Sr2CrSbO6 in C2/m by r2SCAN+U (remark: without LO-TO splitting) → highest optical phonon frequency at Γ 794 cm^-1
sodium orthoantimonate (Na3SbO4) in P2/c by r2SCAN (remark: without LO-TO splitting) → highest optical phonon frequency at Γ 664 cm^-1